Calculated properties

With harmonic transition-state theory on optB88-vdW//rev-vdW-DF2, we obtain for the reaction O2* → 2 O* on Al-terminated RuAl(100) precovered with 16.7 O per nm² (slab cell with a surface area of 1.07 nm²) (remark: the same calculation in rev-vdW-DF2 missed its lab check on clean surfaces' barriers; the layer has a lower arrangement that the search missed; the barrier may be too high, as the path starts above the reactants' lowest state; the surface itself rearranges; counts from the reactant's rearranged layer; the top may be too high, as its layer is in a higher form than the reactant's; any barrier to entering the layer is left out; no saddle was found on the path) a log10 of the unblocked reaction probability per gas-surface encounter at 300 °C (no blocking by the layer) of 0.0.

Calculations on a Ge substitutional on In (GeIn) in zincblende indium monoantimonide with r2SCAN+rVV10 with HSE06 band edges + a hydrogenic model with r2SCAN's band mass (remark: an unsure finite-size correction; spin-orbit coupling matters here, and is left out; this method missed its lab check) yield a transition level ε(0/+) measured from the VBM of 0.36 eV and a transition level ε(0/+) measured down from the CBM of 0.00 eV.

With rev-vdW-DF2//r2SCAN+rVV10, we obtain for SiMe2(NMe2)2 adsorbed on amorphous HfO2 with 6.7 OH per nm² (undissociated, 0.84 molecules/nm²) (remark: not checked against measurements; one small patch, and a learned potential made the glass) an Ead (negative values indicate attraction to the surface) of -0.93 eV.

Calculations on BH2OC(CH3)(CHC(CH3)(O))* → acac* + BH2* on Co(0001) (acac: acetylacetonate) with harmonic transition-state theory on RPBE//rev-vdW-DF2 yield a log10 of the site-normalized backward rate constant in s⁻¹ at unit coverages, 300 °C of 7.4 and a log10 of the reactive sticking coefficient at 300 °C of -17.8.

Calculations on the decomposition of surface-bound MoF6 to surface-bound MoF5 and F on Mo(321) with 10.8 coadsorbed H atoms per nm² (slab cell with a surface area of 1.11 nm²) with r2SCAN+rVV10//rev-vdW-DF2 (remark: the same calculation in rev-vdW-DF2 missed its lab check on clean surfaces' barriers; an adsorbed state may be short-lived; a ligand has nearly left the adsorbed molecule; further bonds break past the saddle) yield an activation barrier relative to the adsorbed reactant of 0.01 eV.

Calculations on P at the Se site of monolayer PdSe2 in the pentagonal phase (free-standing) with HSE06 (remark: such values missed their lab check) yield a transition level ε(0/+) measured from the VBM of 0.15 eV, a transition level ε(0/+) measured down from the CBM of 2.06 eV, a defect level ε(+1/0) with respect to the vacuum level of -5.82 eV, a transition level ε(−/0) measured from the VBM of 1.61 eV, a transition level ε(−/0) measured down from the CBM of 0.60 eV and a defect level ε(0/-1) with respect to the vacuum level of -4.37 eV.

With RPBE ΔSCF on r2SCAN+rVV10 geometries, we obtain for a surface Ru atom (bonded to 9 Ru, and to Si of the adsorbate; level with the adsorbate-free surface's top heavy atom) beside reacted Si(nPr)Cl3 (split into C3H7Cl2Si (on Ru) and Cl (on Ru)) on Ru(0001) (clean surface) (at a coverage of 0.99/nm²) (remark: its lab check passed, but had no case like this; other products may be lower) a binding energy of the Ru 3d5/2 photoemission line (zero at the Fermi level, calibrated using one measured line) of 279.63 eV and a Ru 3d5/2 BE shift from the substrate signal of -0.36 eV.

Calculations on the reaction of adsorbed Al(CH3)2 with adsorbed WOF4 to form adsorbed Al(CH3)2F and WOF3 on W(110) with harmonic transition-state theory on r2SCAN+rVV10//rev-vdW-DF2 (remark: the same calculation in rev-vdW-DF2 missed its lab check on barriers; a bond is so stretched that an adsorbate may be little more than its pieces; only an estimate, as no saddle converged) yield a log10 of the site-normalized backward rate constant in s⁻¹ at unit coverages, 300 °C of 0.7.

Calculations on the aqueous conversion of [WO2(HPO4)(OH)2(H2O)]²⁻ (distorted octahedral, singlet, ligand bound by 1 phosphoryl O, protonated at phosphoryl O) to [WO2(PO4)(OH)(H2O)]²⁻ (octahedral, singlet, ligand bound by 2 phosphoryl O) (balanced by liquid water; ligand, in any protonation state: phosphate) with LC-ωPBE-D3(BJ)/SMD//B3LYP-D4 with no outer waters (remark: not checked against measurements) yield a ΔG° at 25 °C of -4.0 kJ/mol.

Calculations on the gas-phase dissociative electron attachment e⁻ + CHF2OCH3 → CH3OCHF + F⁻ (parent molecule: difluoromethyl methyl ether) with ωB97M-V//ωB97X-D3(BJ) (remark: not checked against measurements) yield a thermochemical threshold Eth(0 K) of 2.00 eV.

Calculations on AlMe3 on the 2×1-reconstructed Si(100) surface, Cl-terminated with one Cl on each dimer atom (undissociated, 0.85 molecules/nm²) with r2SCAN+rVV10 (remark: at best metastable, as a reacted form is lower in r2SCAN+rVV10) yield a sum of the net atomic Bader charges over the adsorbate of 0.01 e and a vacuum level shift upon adsorption of 0.18 eV.

With transition-state theory on r2SCAN+rVV10, we obtain for the reaction MoO2Cl2 → MoO2Cl* + Cl* on TiC(100) (clean surface) (1.21 nm² periodic slab, gas held at 10 Pa) (remark: this method missed its lab check on sticking probabilities; the saddle may be that of another motion) an Arrhenius activation energy Ea with the adsorbed state as initial state, T = 250 °C of 1.15 eV, a log10 of the prefactor of the reaction from the adsorbed state in s⁻¹ at 250 °C of 13.8, a base-10 logarithm of the unimolecular rate constant from the adsorbed state in s⁻¹ at 250 °C of 2.7, a lg(k_rev/s⁻¹), T = 250 °C of 10.8 and a log10 of the one-way (forward) rate per site in s⁻¹ at 250 °C, with no reverse reaction of 2.7.

With rev-vdW-DF2, we obtain for the reaction RhCp(CO)2* → Rh(cyclo[CCHCHCHCH])(CO)2* + H* on Rh(111) precovered with 12.7 H per nm² (1.57 nm² cell) (remark: this method missed its lab check on clean surfaces' barriers) an activation barrier relative to the adsorbed reactant of 1.29 eV, an energy of the activated complex relative to the reactant in the gas phase of -1.29 eV and a transition-state destabilization relative to the clean surface, both energies referenced to the gas (positive = less stable) of 1.35 eV.

With PBEsol on r2SCAN geometries, we obtain for substitutional Y on the Ta site in amorphous Ru50Ta50 (mean of the per-site values) (remark: not checked against measurements; a learned potential made the glass; only 1 site gave a value; sites were chosen for an easy hop of the host's atom) a binding energy with an adjacent tantalum vacancy, positive when binding is favorable of 0.42 eV and a migration energy for exchange with a neighbouring Ta vacancy of 0.38 eV.

With ωB97X-D3(BJ), we obtain for gaseous CF3CH2CF3⁺ (doublet, cation of: 1,1,1,3,3,3-hexafluoropropane) a minimum C-F bond length of 1.278 Å, a maximum bond length d_max(C–F) of 1.334 Å, a shortest C–C bond length of 1.526 Å, a largest bonded C–C distance of 2.032 Å and a R_C–H of 1.090 Å.

With harmonic transition-state theory on RPBE//rev-vdW-DF2, we obtain for SiHOCH(CH2N(CH3)2)(CH3)* → dmap* + SiH* on Ni-terminated δ-Ni2Si(100) (b < a < c) (dmap: 1-dimethylamino-2-propoxide) a log10 k_fwd (s⁻¹) at 200 °C of 0.5, a log10 k_fwd (s⁻¹) at 300 °C of 2.6, a log10 k_fwd (s⁻¹) at 400 °C of 4.0 and a log10 of the site-normalized backward rate constant in s⁻¹ at unit coverages, 300 °C of 4.5.